Simulation summary

We ran DFT (r2SCAN) on LaSI (space group Pbca) and found that its magnetization M is 0.00 μ_B/atom.